Sc2PdAu [Fm-3m] | HSE12s | density of states N(E) averaged over approximately EF ± 0.2 eV 0.537 states/eV per atom | average vF 7.197 10⁵ m/s
SnNbZr [I4/mmm, #139] | LDA | heat of formation -0.46 eV per atom
SnRe3S6Se2 [P3m1, #156] | SOGGA | density of states N(E) averaged over approximately EF ± 0.4 eV 0.579 states/eV per atom
Ge6SiC [P3m1, #156] | HSE06 (remark: without LO-TO splitting) | ω_max(Γ) 657 cm-1
ordered Cd0.6Hg0.4S [R3m, #160], -3% strain along the [0001] axis, no transverse cell relaxation | PBEsol+D3 | strain-induced change in total energy 6.538 meV per atom | applied uniaxial stress (σ > 0 for tension) -2.857 GPa
Rh3PtGa2 [P2/m], +3% biaxial strain in the (001) plane | HSE06 | mean atomic volume 14.3 A^3/atom
wurtzite BeTe [P63mc], +0.75% biaxial strain in the (11-20) plane | HSE06 | calculated direct band gap 3.541 eV | strain-induced change in total energy 1.063 meV per atom | half-trace of the in-plane stress tensor (compression negative) 1.047 GPa [expt.: unstrained BeTe (F-43m): smallest direct gap = 4.1 eV (298 K)]
MgY2O4 [Fd-3m] | LDA (remark: doubtful: it includes the strain energy of another functional's geometry) | heat of formation -3.55 eV per atom
BiCdRbI6 [P312, #149] | DD-PBE0 | calculated band gap Eg 4.25 eV
Al2NP [Pmn21, #31], -2% isotropic strain within the (001) plane | mBJ | calculated direct band gap 1.127 eV
VCsS2 [C2/c, #15], in the unit cell of CsVSe2 | vdW-DF-cx | magnetization M 0.15 μB per atom
WCo3Cu2 [P4/mmm] | PBEsol | magnetization M 0.36 μB per atom
PtCoCaO6 [P312, #149] | r2SCAN (remark: without LO-TO splitting) | ω_max(Γ) 675 cm-1
V3MoS5Se3 [P3m1] | r2SCAN+D3(BJ) | magnetization M 0.24 μB per atom
ordered Sn0.5Ge0.25Si0.25 [Fmm2, #42] | r2SCAN | a-axis lattice constant 4.242 Å | unit-cell parameter b 11.03 Å | c 10.06 Å | mass per unit volume 4.772 g/cm^3 | mean nearest-neighbour distance 2.548 Å | shortest Si nearest-neighbour distance 2.474 Å
perovskite TaKO3, +2% strain along the [111] axis, no transverse cell relaxation | r2SCAN | strain-induced change in total energy 5.443 meV per atom | applied uniaxial stress (σ > 0 for tension) 6.769 GPa
ordered In0.2Sc0.2Al0.6N [R3m, #160], +2.4% strain along the [0001] axis, no transverse cell relaxation | r2SCAN | mean nearest-neighbour distance 1.963 Å | shortest Sc nearest-neighbour distance 2.044 Å | longest Sc bond length in the first coordination shell 2.176 Å
VNb2TiN4 [Pmm2, #25] | r2SCAN | electron-phonon mass enhancement parameter λ 0.476 | 300 K electron mean free path 4.018 nm
ordered Ge0.375Sn0.625 [R3m, #160] | PBEsol | density of states N(E) averaged over approximately EF ± 0.2 eV 0.159 states/eV per atom
Ag2CsBr3 [Immm, #71] | PBEsol | wavenumber of the lowest-lying optical phonon at the Brillouin zone centre (negative if imaginary) 20.62 cm-1 | average electronic part of the relative permittivity 4.376 | orientationally averaged refractive index in the long-wavelength limit 2.092
InAlPAs [P3m1] | HSE06 | calculated band gap Eg 2.04 eV
Zn5Hg2S5Te2 [R3m, #160] | HSE06 | mean atomic volume 24.1 A^3/atom
ordered Mg0.25Hg0.75Te [P-4m2, #115] | HSE06 | mean atomic volume 34.9 A^3/atom
In2BNAs2 [Cm, #8], in the unit cell of In2BNP2 | r2SCAN | density of states N(E) averaged over approximately EF ± 0.2 eV 0.060 states/eV per atom